First-principles data

compound; space group; functional; result
cubic RhSn₂; Fm3̄m, No. 225; DFT-r2SCAN; magnetization M 0.00 μB per atom
trigonal NdCrB₂S; P3m1, No. 156; DFT-PBE; bulk modulus 132 GPa